Formula  Case  Functional  Remark  Ga 1s binding energy shift in the initial-state approximation, relative to the Ga mean in the pristine film [eV]  Initial-state Ga 1s core-level binding energy shift relative to the same atom in the defect-free structure [eV]
low-density amorphous InGaZnO4 (5.53 g/cm³)  Ga atom (bonded to 4 O; 3.77 Å from the defect) at interstitial H (charge +1; as a hydroxyl; nearest metals In at 2.5 Å, Zn at 2.6 Å, Zn at 2.8 Å, Ga at 2.9 Å and Zn at 3.2 Å)  r²SCAN  not checked against measurements; a learned potential made the glass; without the cell's charged background, about 0.2 eV higher per unit of positive charge; with the core hole its sign may differ  0.08  0.04